DFT results

IrSe2 in Pnma; revTPSS; enthalpy of formation -0.27 eV/atom